Simulation summary

Crystal & Space group & Case & Theory & Remark & avg. Fermi velocity v$_{F}$ [10⁵ m/s] \\
\hline
Al$_{2}$InZr & #123 & - & DFT (r2SCAN) & doubtful & 6.502 \\
CuRh$_{3}$ & #123 & - & DFT (PBEsol) & doubtful & 3.873 \\
face-centered tetragonal indium & - & - & DFT (PBEsol) & - & 15.31 \\
AuInSb$_{2}$ & #65 & - & optB88-vdW & doubtful & 7.020 \\
AuCaB & #187 & using the CaIrB cell parameters & HISS & doubtful & 7.077 \\
CuAgLaSc & #216 & - & r²SCAN+SOC & doubtful & 3.472 \\
Ti$_{3}$La & #187 & - & DFT (r2SCAN) & doubtful & 2.481 \\
SnCdAg & #107 & - & DFT (r2SCAN) & doubtful & 10.97 \\